Cs$_{2}$SnI$_{4}$Cl$_{2}$ (I4/mmm, #139) by GGA-PBE -> mass density 3.971 g/cm3, average nearest-neighbor distance 3.040 Å, lattice parameter a 8.343 Å, cell parameter along the c axis 11.57 Å, average nearest-neighbor distance for iodine atoms 2.893 Å, average nearest-neighbor distance for chlorine atoms 2.508 Å
Cs$_{4}$SnTe$_{2}$S$_{2}$ (Cmm2, #35) by GGA-PBEsol -> mass density 4.170 g/cm3, average nearest-neighbor distance 3.038 Å, lattice parameter a 9.910 Å, cell parameter along the b axis 10.68 Å, cell parameter along the c axis 7.297 Å, average nearest-neighbor distance for sulfur atoms 2.400 Å
Gd2LuScO6 (P21/c) by GGA-PBE -> mass density 7.811 g/cm3, average nearest-neighbor distance 2.160 Å, lattice parameter a 5.586 Å, cell parameter along the b axis 5.854 Å, cell parameter along the c axis 9.889 Å, conventional-cell β 124.0 degrees
Sn2Si6GeC7 (Imm2) by GGA-PBE -> mass density 4.445 g/cm3, average nearest-neighbor distance 1.990 Å, lattice parameter a 6.563 Å, cell parameter along the b axis 6.771 Å, cell parameter along the c axis 9.461 Å, average bond length from Ge to its 4 closest atoms 2.261 Å
K$_{4}$Na$_{2}$MnCl$_{8}$ (I4/mmm, #139) by GGA-PBEsol -> mass density 2.078 g/cm3, average nearest-neighbor distance 2.784 Å, lattice parameter a 8.493 Å, cell parameter along the c axis 11.99 Å, average bond length from Na to its 6 closest atoms 3.022 Å, average bond length from K to its 6 closest atoms 3.025 Å
ZrSe$_{2}$ (P2$_{1}$/c, #14) by r²SCAN -> mass density 5.787 g/cm3, average nearest-neighbor distance 2.670 Å, lattice parameter a 6.453 Å, cell parameter along the b axis 6.720 Å, cell parameter along the c axis 6.682 Å, conventional-cell β 99.28 degrees; vs observed: ZrSe2 (hexagonal, P-3m1): density 5.48 g/cm³
Cd3InGaGeO8 (Cm) by LDA -> mass density 6.857 g/cm3, average nearest-neighbor distance 1.996 Å, lattice parameter a 17.81 Å, cell parameter along the b axis 3.150 Å, cell parameter along the c axis 6.354 Å, conventional-cell β 101.0 degrees
MgCd$_{3}$O$_{4}$ (Pm, #6) by r²SCAN -> mass density 5.810 g/cm3, average nearest-neighbor distance 2.084 Å, lattice parameter a 5.625 Å, cell parameter along the b axis 3.502 Å, cell parameter along the c axis 6.173 Å, conventional-cell β 90.30 degrees
In$_{2}$AgAu$_{5}$O$_{4}$ (Pm, #6) by GGA-PBE -> mass density 9.549 g/cm3, average nearest-neighbor distance 2.100 Å, lattice parameter a 5.159 Å, cell parameter along the b axis 7.538 Å, cell parameter along the c axis 6.200 Å, conventional-cell β 91.04 degrees
K2WCl6 (Fm-3m) by r²SCAN -> mass density 3.378 g/cm3, average nearest-neighbor distance 2.610 Å, lattice parameter a 9.773 Å, average bond length from K to its 12 closest atoms 3.456 Å; vs observed: a = 9.88 Å (K2PtCl6 type)
RuCoIr2Si8 (Cmmm) by GGA-PBEsol -> mass density 7.363 g/cm3, average nearest-neighbor distance 2.354 Å, lattice parameter a 7.888 Å, cell parameter along the b axis 11.36 Å, cell parameter along the c axis 3.873 Å, average bond length from Co to its 8 closest atoms 2.321 Å
Sb4Se3S3 (Cm) by PBE+D3(BJ) -> mass density 5.448 g/cm3, average nearest-neighbor distance 2.723 Å, lattice parameter a 18.67 Å, cell parameter along the b axis 3.952 Å, cell parameter along the c axis 6.835 Å, conventional-cell β 97.55 degrees
TaVN2 (Amm2) by r²SCAN -> mass density 11.04 g/cm3, average nearest-neighbor distance 2.111 Å, lattice parameter a 2.864 Å, cell parameter along the b axis 5.532 Å, cell parameter along the c axis 9.875 Å, average bond length from V to its 6 closest atoms 2.135 Å
Pt$_{3}$Rh (Pm-3m, #221) by GGA-PBEsol -> mass density 19.52 g/cm3, average nearest-neighbor distance 2.745 Å, average bond length from Rh to its 12 closest atoms 2.745 Å, average bond length from Pt to its 12 closest atoms 2.745 Å
SnGeSi$_{4}$O$_{12}$ (C2, #5) by r²SCAN -> mass density 3.394 g/cm3, average nearest-neighbor distance 1.642 Å, lattice parameter a 14.20 Å, cell parameter along the b axis 4.864 Å, cell parameter along the c axis 8.989 Å, conventional-cell β 128.6 degrees
Ba-I by GGA-PBEsol -> mass density 3.922 g/cm3, average bond length from Ba to its 8 closest atoms 4.227 Å; vs observed: density 3.59 g/cm³ (bcc, 293 K, X-ray diffraction)
Mg6Sb3As (R-3m) by r²SCAN -> mass density 3.546 g/cm3, average nearest-neighbor distance 2.737 Å, lattice parameter a 9.066 Å, cell parameter along the c axis 11.57 Å, average bond length from As to its 6 closest atoms 2.695 Å, average bond length from Sb to its 6 closest atoms 2.858 Å
Hf$_{6}$TaWC$_{8}$ (I4/mmm, #139) by GGA-PBEsol -> mass density 13.54 g/cm3, average nearest-neighbor distance 2.234 Å, lattice parameter a 4.551 Å, cell parameter along the c axis 18.13 Å, average bond length from Ta to its 6 closest atoms 2.249 Å, average bond length from W to its 6 closest atoms 2.250 Å
Hg$_{2}$Mg$_{3}$Zn$_{3}$S$_{4}$Se$_{4}$ (P1, #1) by GGA-PBE -> mass density 4.704 g/cm3, average nearest-neighbor distance 2.443 Å, lattice parameter a 7.112 Å, cell parameter along the b axis 8.225 Å, cell parameter along the c axis 8.234 Å, average bond length from Zn to its 4 closest atoms 2.443 Å
Cd$_{6}$Te$_{2}$S$_{3}$Se (Cm, #8) by GGA-PBEsol -> mass density 5.409 g/cm3, average nearest-neighbor distance 2.595 Å, lattice parameter a 15.94 Å, cell parameter along the b axis 4.315 Å, cell parameter along the c axis 10.23 Å, conventional-cell β 105.5 degrees
Hf$_{2}$ZrW$_{3}$N$_{6}$ (P3, #143) by GGA-PBEsol -> mass density 13.24 g/cm3, average nearest-neighbor distance 2.109 Å, lattice parameter a 5.192 Å, cell parameter along the c axis 5.821 Å, average bond length from Zr to its 3 closest atoms 2.111 Å, average bond length from Hf to its 3 closest atoms 2.142 Å
Sr$_{2}$CaHg$_{3}$ (P-3m1, #164) by GGA-PBEsol -> mass density 7.859 g/cm3, average nearest-neighbor distance 3.297 Å, lattice parameter a 5.461 Å, cell parameter along the c axis 6.683 Å, average bond length from Sr to its 8 closest atoms 3.349 Å, average bond length from Ca to its 8 closest atoms 3.333 Å
K$_{2}$Hg$_{7}$ (P-3m1, #164) by GGA-PBEsol -> mass density 9.934 g/cm3, average nearest-neighbor distance 3.105 Å, average bond length from K to its 18 closest atoms 3.784 Å
BAlN$_{2}$ (Pmn2$_{1}$, #31) by GGA-PBEsol -> mass density 3.415 g/cm3, average nearest-neighbor distance 1.636 Å, lattice parameter a 2.821 Å, cell parameter along the b axis 5.044 Å, cell parameter along the c axis 4.498 Å, average bond length from B to its 4 closest atoms 1.636 Å
GaB$_{5}$Sb$_{3}$As$_{3}$ (Cm, #8) by r²SCAN -> mass density 5.718 g/cm3, average nearest-neighbor distance 2.168 Å, lattice parameter a 13.73 Å, cell parameter along the b axis 3.617 Å, cell parameter along the c axis 8.692 Å, conventional-cell β 106.2 degrees
HgZn$_{3}$Te$_{4}$ (Cm, #8) by r²SCAN -> mass density 6.232 g/cm3, average nearest-neighbor distance 2.672 Å, lattice parameter a 16.34 Å, cell parameter along the b axis 4.385 Å, cell parameter along the c axis 7.611 Å, conventional-cell β 117.6 degrees
HfZrTi2Si3Ge (Pm) by r²SCAN -> mass density 6.620 g/cm3, average nearest-neighbor distance 2.560 Å, lattice parameter a 5.168 Å, cell parameter along the b axis 3.732 Å, cell parameter along the c axis 6.796 Å, conventional-cell β 91.03 degrees
Al$_{3}$InN$_{4}$ (C2/m, #12) by GGA-PBEsol -> mass density 5.591 g/cm3, average nearest-neighbor distance 2.078 Å, average bond length from Al to its 6 closest atoms 2.060 Å
Bi$_{2}$Sb$_{2}$Se$_{3}$Te$_{3}$ (C2/m, #12) by r²SCAN+D3(BJ) -> mass density 6.894 g/cm3, average nearest-neighbor distance 2.896 Å, lattice parameter a 20.15 Å, cell parameter along the b axis 4.220 Å, cell parameter along the c axis 7.310 Å, conventional-cell β 96.81 degrees
SrPbTiSnO$_{6}$ (R3m, #160) by GGA-PBE -> mass density 7.010 g/cm3, average nearest-neighbor distance 2.130 Å, lattice parameter a 5.702 Å, cell parameter along the c axis 14.07 Å, average bond length from Pb to its 3 closest atoms 2.664 Å, average bond length from Sr to its 3 closest atoms 2.791 Å
Ta$_{3}$NbO$_{10}$ (Pm, #6) by GGA-PBE -> mass density 5.306 g/cm3, average nearest-neighbor distance 1.869 Å, lattice parameter a 5.736 Å, cell parameter along the b axis 3.598 Å, cell parameter along the c axis 12.06 Å, conventional-cell β 90.03 degrees
Be$_{2}$Zn$_{2}$Se$_{3}$Te (Pmm2, #25) by GGA-PBE -> mass density 4.908 g/cm3, average nearest-neighbor distance 2.350 Å, lattice parameter a 3.922 Å, cell parameter along the b axis 7.881 Å, cell parameter along the c axis 5.618 Å, average bond length from Zn to its 4 closest atoms 2.507 Å